Calculated properties

## Rb5Gd2Sc3O10 (Cmcm)
r²SCAN+rVV10 results
bulk modulus: 99 GPa

## Li₄Ca₄Sb₃As (Pm)
the study of doping limits (r²SCAN+rVV10, against HSE06's band edges) results
n-type doping limit below the conduction-band bottom: -0.27 eV
p-type doping limit above the valence-band top: -0.89 eV

## CsSc₃Th₂S₆ (R3̄m)
r2SCAN results
formation energy: -1.98 eV per atom

## Sc6AgPb (P-6m2), (20-21) surface
r2SCAN results
surface energy: 1.14 J/m²

## Ag₃Au₈ (C2/m)
RPBE results
remark: +1.42 eV on another face
adsorption energy of O less that of OH by RPBE: 1.17 eV

## (111) L12-ordered AgAu₃ surface, slab: large
BEEF-vdW, on RPBE's structures results
adsorption energy of COOH by BEEF-vdW: 0.05 eV
adsorption energy of HCOO by BEEF-vdW: -0.29 eV
adsorption energy of COOH less that of HCOO by BEEF-vdW: 0.35 eV

## MgHfPtZn (F-43m)
r2SCAN results
volume: 16.9 Å³ per atom

## Ti4N5 (I4/m)
PBEsol results
shear modulus: 174 GPa
Young's modulus: 423 GPa

## V₃Pd₂₂In₇ (Cmmm)
r2SCAN results
remark: the magnetic order is undecided
net magnetic moment: 0.00 μB per atom

## (100) NbO-type tungsten mononitride surface, slab: large
r2SCAN results
adsorption energy of O by r2SCAN: -0.78 eV

## Mg₁₄CdZnO₁₆ (P4/mmm)
r2SCAN results
computed band gap: 3.64 eV

## (213̄0) LuAl₃Te₆ surface (P3̄1c)
r²SCAN+rVV10 results
surface energy: 0.42 J/m²

## X2-LSO
r2SCAN results
net magnetic moment: 0.00 μB per atom

## Ca₃Sn₂O₇ (Cmc2₁)
r2SCAN results
formation energy: -2.61 eV per atom

## (010) TlHo₃(AsO₄)₄ surface (Pmmn)
r²SCAN+rVV10 results
remark: 4f levels left out
semilocal ionisation energy: 8.28 eV
semilocal electron affinity: 5.29 eV

## rock-salt yttrium phosphide
r2SCAN results
formation energy: -1.87 eV per atom
expt.: formation enthalpy -73.7 kcal/mol (NaCl type)